Computed values

With r²SCAN+rVV10, we obtain for polar orthorhombic (Pca21) HfO2 with Ce on 12.5% of the cation sites, with the dopants filling adjacent cation planes in turn, normal to the polar phase's c axis (stress-free, Hf28Ce4O64 cell, uniform polarization reversal with oxygen crossing the cation planes, through Pbcm) (remark: this method missed its lab check; real films switch at far lower fields) an intrinsic coercive field from the maximum slope of the switching path, forward of 16.0 MV/cm and a backward-switching intrinsic Ec, from the steepest gradient of the energy–polarization path of 16.0 MV/cm.

Calculations on a substitutional oxygen atom (OC) in diamond (C) (charge -1, 1 unpaired electron, no free-carrier scattering, 1e20 defects/cm³) with r²SCAN + T-matrix and Boltzmann transport (remark: this method missed its lab check on dopants that give free carriers; leaves out scattering by the defect's spin or reorientation; rough, as its spin state depends on the k-points) yield an average phonon-defect scattering rate at 4 THz of 0.44 ns⁻¹, an average phonon-defect scattering rate at 6 THz of 2.9 ns⁻¹, an average phonon-defect scattering rate at 8 THz of 17 ns⁻¹, an average phonon-defect scattering rate at 12 THz of 190 ns⁻¹, an average phonon-defect scattering rate at 16 THz of 140 ns⁻¹ and an average phonon-defect scattering rate at 24 THz of 110 ns⁻¹.

With LAK on r²SCAN geometries, we obtain for an O atom (bonded to 4 Zn; 3.19 Å from the defect) at an O vacancy holding one H (charge -1; as H on metal; the missing O was bonded to 3 In and 1 Zn; nearest metals Zn at 1.5 Å, Zn at 1.7 Å, Zn at 1.8 Å, Zn at 2.4 Å and Zn at 3.2 Å) in a-InGaZnO4 (remark: such values missed their lab check; a learned potential made the glass; metals trap two of the electrons, and in HSE06 such forms are almost never as stable as charge +1; includes a lasting rearrangement of the glass) an electric quadrupole coupling constant C_Q of the O-17 nucleus of 0.86 MHz.

Calculations on vacancy-mediated germanium diffusion on the ruthenium sublattice in hcp Ru (path: the lowest for long-range travel) with RPBE yield an activation energy for migration of 1.90 eV.